DFT results

Within r²SCAN, AgAsS2 [Cc] is found to have a distance to the next valence band of 0.09 eV.

Na2PdP2O7 [C2/c] was studied in r²SCAN, where its distance to the next valence band equals 0.07 eV.